First-principles data

zirconium titanium niobium nitride (Zr2TiNbN4) [#47] by LAK (remark: doubtful: it includes the strain energy of another functional's geometry) → E_form -1.58 eV per atom
zinc oxide (ZnO), freestanding sheet by HSE → ionisation energy 5.23 eV
bismuth iron aluminum oxide (Bi2FeAlO6) [#12] by SevenNet-0 (machine-learned potential) → bulk modulus K 119 GPa
L10 FePd by GGA-PBE → average volume per atom 13.9 Å³/atom